Simulation summary

Crystal  Symmetry  System  Method  Formation energy [eV]
HfZrS4  P-3m1, No. 164  neutral sulfur vacancy (site 3 of 4), 36-atom cell, from the pure elements  PBE+D3(BJ)  3.58
Cd3Zn2S4Se  Cm, No. 8  neutral sulfur vacancy (site 2 of 4), 30-atom cell, from the pure elements  SevenNet-l3i5 (machine-learned potential)  3.11
GeSSe  -  neutral antisite sulfur on the selenium sublattice in a sheet, 36-atom cell, from the pure elements  LDA  -0.46
Ba2YInTe5  P21, No. 4  neutral barium vacancy (site 2 of 2), 36-atom cell, from the pure elements  GGA-PBE  5.46